BaPd2O3 [I41/amd, No. 141] by r2SCAN meta-GGA → gap slope with pressure 35.1 meV/GPa, computed gap slope with log volume -3.61 eV, computed least direct gap slope with log volume -4.19 eV, hydrostatic bulk modulus 103 GPa